We ran r²SCAN+rVV10 on an unsupported (011) nanosheet comprising 8 cationic layers of orthorhombic Pca21-Hf0.5Zr0.5O2 (polar axis c, Hf and Zr in alternate planes, with 1 × (O replaced by N on the positive face and H⁺ added on the negative face) per 37 Å² cell) (remark: not checked against measurements) and found that its distance between cation planes 7 and 8, counting from the positively polarised side is 1.609 angstrom.
We ran r²SCAN+rVV10 on an unsupported (001) nanosheet comprising 12 cationic layers of orthorhombic Pca21-HfO2 (Ps along c, 1 × (F⁻ adsorbed on the + face, F replacing O on the − face) per cell of area 26 Å²) (remark: not checked against measurements) and found that its distance between cation planes 7 and 8, counting from the positively polarised side is 2.516 angstrom, its distance between cation planes 8 and 9, counting from the positively polarised side is 2.517 angstrom, its distance between cation planes 9 and 10, counting from the positively polarised side is 2.514 angstrom, its distance between cation planes 10 and 11, counting from the positively polarised side is 2.531 angstrom and its distance between cation planes 11 and 12, counting from the positively polarised side is 2.494 angstrom.
When an unsupported (101) nanosheet comprising 8 cationic layers of orthorhombic Pca21-ZrO2 (polar along c, added Cl⁻/H⁺ ion pairs at 1 per 37 Å² cell, anion on the positive face and cation on the negative) is calculated with r²SCAN+rVV10 (remark: not checked against measurements), the distance between cation planes 7 and 8, counting from the positively polarised side is 1.636 angstrom.